Simulation summary

With r2SCAN+rVV10, we obtain for Ru-for-Ti substitutional defect at the coincidence heterointerface between C54 TiSi2(001) and two stacked graphene sheets (1 solute per 0.59 nm², 1:4 surface-cell match, 0.1° rotation, graphene strained -2.8% and -3.4%, a < b < c setting) (remark: not checked against measurements; an idealized interface, with no sites tried inside the graphene; the fracture surfaces are metastable) a free-surface segregation energy from a substitutional site in bulk TiSi2 (negative if bound) (solute on the TiSi2 fracture surface) of -0.56 eV.